BaSb2 (P21/m), +3% biaxial strain in the (001) plane; WC; density of states within about 0.2 eV of the Fermi level 0.181 states/eV per atom
zircon-type thorium germanate, -1% uniaxial strain along [100]; GGA-PBEsol (remark: without LO-TO splitting); highest zone-center phonon 811 cm-1